Computed values

[optB88-vdW] ZrWC₂ in #187, +2.4% [11̄00] uniaxial strain, lateral dimensions fixed: density of states within about 0.2 eV of the Fermi energy = 0.633 states/eV per atom, Fermi velocity averaged over the Fermi surface = 3.031 10⁵ m/s
[r2SCAN+D4] Al₄SbN₃ in #8: density of states within about 0.2 eV of the Fermi energy = 0.227 states/eV per atom
[LDA] SnCd₃Se₂Te₂ in #6, cell parameters taken from SnGe₃Se₂Te₂: density of states within about 0.2 eV of the Fermi energy = 0.205 states/eV per atom
[PBE] AgInBi2 in Immm, -1% biaxial strain in the (001) plane: density of states within about 0.2 eV of the Fermi energy = 0.482 states/eV per atom, Fermi velocity averaged over the Fermi surface = 8.850 10⁵ m/s, mean in-plane normal stress in the tension-positive convention = -0.554 GPa
[LDA] Pd₂CuPb in #187, pressurized to 4 GPa: density of states within about 0.2 eV of the Fermi energy = 0.519 states/eV per atom
[r2SCAN+rVV10] MgGeSi₂P₄ in #82: density of states within about 0.2 eV of the Fermi energy = 0.192 states/eV per atom
[LDA] Al₃Ga₂N₃As₂ in #8: density of states within about 0.2 eV of the Fermi energy = 0.173 states/eV per atom
[LAK] PdCoOS in #160, under biaxial strain of +2% in the (112̄0) plane (remark: doubtful): density of states within about 0.2 eV of the Fermi energy = 0.199 states/eV per atom
[PBEsol] Ti2MoN3 in I4/mmm, at 12 GPa: density of states within about 0.2 eV of the Fermi energy = 0.501 states/eV per atom
[PBEsol] L12 Pt₃Ge in #221: density of states within about 0.2 eV of the Fermi energy = 0.385 states/eV per atom, Fermi velocity averaged over the Fermi surface = 3.235 10⁵ m/s, G_VRH = 56.01 GPa, VRH Young's modulus = 155.9 GPa, elastic stiffness coefficient c11 = 299.8 GPa, elastic stiffness coefficient c12 = 210.3 GPa
[PBEsol] TaWGe2Si2 in Amm2: density of states within about 0.2 eV of the Fermi energy = 0.248 states/eV per atom
[LDA] RuCoNiSi₆ in #156, +1.5% (0001) biaxial strain, out-of-plane dimension fixed: density of states within about 0.2 eV of the Fermi energy = 0.392 states/eV per atom
[PBE] Ti₄HCl in #10: density of states within about 0.2 eV of the Fermi energy = 0.947 states/eV per atom
[r2SCAN+rVV10] ordered Hg₀.₅Zn₀.₅Se in #12: density of states within about 0.2 eV of the Fermi energy = 0.345 states/eV per atom
[PBE] GeSiCSn in P3m1: density of states within about 0.2 eV of the Fermi energy = 0.061 states/eV per atom
[r2SCAN] WMo₂ in #164, under biaxial strain of +0.5% in the (0001) plane: density of states within about 0.2 eV of the Fermi energy = 0.505 states/eV per atom, Fermi velocity averaged over the Fermi surface = 7.927 10⁵ m/s, elastic strain energy = 1.030 meV/atom, mean in-plane normal stress in the tension-positive convention = 2.425 GPa
[PBEsol] L12 AuAg₃ in #221: density of states within about 0.2 eV of the Fermi energy = 0.262 states/eV per atom, G_VRH = 35.66 GPa, VRH Young's modulus = 98.21 GPa, elastic stiffness coefficient c11 = 159.3 GPa, elastic stiffness coefficient c12 = 120.0 GPa, elastic stiffness coefficient c44 = 53.19 GPa
[PBEsol] CrFeCN in #156, under biaxial strain of -1.6% in the (0001) plane: density of states within about 0.2 eV of the Fermi energy = 0.636 states/eV per atom, Fermi velocity averaged over the Fermi surface = 2.358 10⁵ m/s, spin polarisation near the Fermi level = -28.62 %, maximum site-projected spin moment = 1.052 μB
[LAK] CoPtCu in #156, under biaxial strain of -0.8% in the (0001) plane: density of states within about 0.2 eV of the Fermi energy = 0.677 states/eV per atom, Fermi velocity averaged over the Fermi surface = 4.632 10⁵ m/s, spin polarisation near the Fermi level = -56.03 %, maximum site-projected spin moment = 2.139 μB
[LAK] Ti₄VCN₄ in #160: density of states within about 0.2 eV of the Fermi energy = 0.457 states/eV per atom
[PBEsol] hcp Cd, uniaxially strained by +2.25% along [112̄0]: density of states within about 0.2 eV of the Fermi energy = 0.292 states/eV per atom, Fermi velocity averaged over the Fermi surface = 12.13 10⁵ m/s, elastic strain energy = 1.966 meV/atom, uniaxial stress σ (positive in tension) = 1.411 GPa
[SCAN] ordered Zr₀.₅Ti₀.₅Si₂ in #38: density of states within about 0.2 eV of the Fermi energy = 0.208 states/eV per atom
[PBEsol] AgCuGeTe3 in Cm: density of states within about 0.2 eV of the Fermi energy = 0.214 states/eV per atom
[r2SCAN] Si₃GeSn₂ in #44, under biaxial strain of -2% in the (001) plane: density of states within about 0.2 eV of the Fermi energy = 0.064 states/eV per atom, elastic strain energy = 8.364 meV/atom, mean in-plane normal stress in the tension-positive convention = -2.684 GPa